film of tetragonal Mo5Si3 (110) on trigonal SiO2 (01-11) by r2SCAN+rVV10 => minimum distance across the interface d_min 1.67 Å
film of tetragonal MoO2 (101) on cubic AlP (110) by r2SCAN+rVV10 (remark: this method failed a lab check: work of separation) => interface separation energy 1.48 J m⁻²
cubic InSb (110)/rhombohedral Al2O3 (01-12) heterojunction, lattice match 2 by r2SCAN+rVV10 with HSE06 band edges => valence band offset Ev(film) − Ev(substrate) 3.84 eV, conduction band offset Ec(film) − Ec(substrate) -4.27 eV
film of 3C-Ag (111) on trigonal CaCd2P2 (10-11), lattice match 3 by r2SCAN+rVV10 => minimum distance across the interface d_min 2.68 Å, dipole potential step across the interface 1.02 eV
orthorhombic InS (100)/rhombohedral LaAlO3 (10-14) heterojunction by r2SCAN+rVV10 with HSE06 band edges => valence band offset Ev(film) − Ev(substrate) 1.46 eV, conduction band offset Ec(film) − Ec(substrate) -1.90 eV
I4/mmm MoSi2(101) on C2/m SrBi2O4(100) by r2SCAN+rVV10 with HSE06 band edges (remark: this method failed a lab check: a barrier's change between two metals on one substrate) => Schottky barrier to the conduction band 0.953 eV, Schottky barrier to the valence band 2.58 eV
PbI2 on SiH by r2SCAN+rVV10 with HSE06 band edges => conduction band offset Ec(top layer) − Ec(bottom layer) -1.59 eV
Pm-3m PrCd(100) on I4/mcm KN3(001) by r2SCAN+rVV10 with HSE06 band edges (remark: this method failed a lab check: a barrier's change between two metals on one substrate; 4f levels left out) => Schottky barrier to the conduction band 2.12 eV, Schottky barrier to the valence band 3.40 eV
trigonal AgScSe2 (10-12)/monoclinic Cu2SiS3 (010) heterojunction by r2SCAN+rVV10 with HSE06 band edges => valence band offset Ev(film) − Ev(substrate) 0.345 eV, conduction band offset Ec(film) − Ec(substrate) -0.810 eV
monolayer MgBr2 stacked on monolayer phosphorene by HSE06 with r2SCAN's spin-orbit shift => calculated bandgap of the bottom layer 1.55 eV, calculated bandgap of the top layer 5.90 eV
film of L12 ScRh3 (100) on fcc Cu (100) by r2SCAN+rVV10 => interface separation energy 3.88 J m⁻², minimum distance across the interface d_min 2.49 Å, ΔΦ (film relative to the substrate) 0.317 eV
film of rutile-type IrO2 (101) on α-B6O (10-11) by r2SCAN+rVV10 => minimum distance across the interface d_min 1.45 Å, dipole potential step across the interface -0.479 eV
Im-3m Nb(110) on Cmce LaOS(110) by r2SCAN+rVV10 (remark: this method failed a lab check: work of separation) => interface separation energy 2.21 J m⁻²
I41/amd TiO2(101) on R-3m MgB9N(10-11) by r2SCAN+rVV10 with HSE06 band edges => valence band offset Ev(film) − Ev(substrate) -2.06 eV, conduction band offset Ec(film) − Ec(substrate) -0.818 eV
film of trigonal CaI2 (0001) on monoclinic Ga4GeO8 (20-1) by r2SCAN+rVV10 => interface separation energy 0.179 J m⁻², minimum distance across the interface d_min 2.45 Å, dipole potential step across the interface -0.337 eV
cubic AlP (110)/rhombohedral RbLaO2 (10-14) heterojunction by r2SCAN+rVV10 with HSE06 band edges => valence band offset Ev(film) − Ev(substrate) 0.270 eV, conduction band offset Ec(film) − Ec(substrate) -2.21 eV
film of orthorhombic MoO3 (100) on rhombohedral Al2O3 (11-23) by r2SCAN+rVV10 => interface separation energy 0.797 J m⁻², minimum distance across the interface d_min 1.83 Å, dipole potential step across the interface 0.586 eV
Ru/Cd2SeTe (001) by r2SCAN meta-GGA => specific interfacial energy 1.42 J m⁻²
α-FeSi2/ZnS (001) by r2SCAN with HSE06 band edges (remark: this method failed a lab check: a barrier's change between two contacts on one III–V crystal; this method failed a lab check: a barrier's change between two nitrides or other such compounds on Si or Ge) => Schottky barrier to the conduction band 1.48 eV, Schottky barrier to the valence band 1.88 eV
AlSb/a-HfO2 stack by r2SCAN meta-GGA (remark: a learned potential made the glass; this method failed a lab check: effective work function on HfO₂) => effective gate work function φm,eff 3.45 eV
Fm-3m Au(100) on Cm AlGa3N4(010) [wurtzite (11-20)] by r2SCAN+rVV10 with HSE06 band edges (remark: this method failed a lab check: a barrier's change between two metals on one substrate) => Schottky barrier to the conduction band 1.82 eV, Schottky barrier to the valence band 1.92 eV
body-centered cubic W (110)/tetragonal K2PdCl4 (100) by r2SCAN+rVV10 with HSE06 band edges (remark: this method failed a lab check: a barrier's change between two metals on one substrate) => Schottky barrier to the conduction band 0.930 eV, Schottky barrier to the valence band 2.12 eV
film of face-centered cubic Au (111) on orthorhombic Tl2BeF4 (100) by r2SCAN+rVV10 => minimum distance across the interface d_min 2.57 Å, dipole potential step across the interface 0.498 eV
orthorhombic NiGe (101)/cubic AlAs (110) by r2SCAN+rVV10 with HSE06 band edges (remark: this method failed a lab check: a barrier's change between two metals on one substrate) => Schottky barrier to the conduction band 0.931 eV, Schottky barrier to the valence band 1.05 eV